Computed values

MACE-MPA-0 (machine-learned potential) run on Sc₄HfNi₅ in P4/mmm, #123 finished: K0 = 109 GPa
MACE-MPA-0 (machine-learned potential) run on WSnS₃Se in Imm2, #44 finished: K0 = 43 GPa